Compound, Space group, Case, Functional, Remark, Result, measured
Rb2KRhCl6, P-3m1, "substitutional S impurity at the Cl site, substituted fraction x = 1/18", r2SCAN, -, calculated ε(lowest unoccupied) − ε(highest occupied) 0.603 eV, -
AuCd-type MoPt (110) surface, -, 5.8 Å slab, PBEsol, -, vacuum work function 4.69 eV, -
Y3Ag3Al7Ge, P-1, intermediate pair, HSE06, doubtful: it includes the strain energy of another functional's geometry, defect–defect interaction energy (negative if attractive) -0.064 eV, -
hexagonal La2O3, P-3m1, "substitutional Se impurity at the O site (6-fold site), substituted fraction x = 1/18", HSE06, -, calculated largest energy gap near the Fermi level 4.688 eV; calculated ε(lowest unoccupied) − ε(highest occupied) 4.688 eV, undoped La2O3 (P-3m1): band gap 6.0 eV (approximate)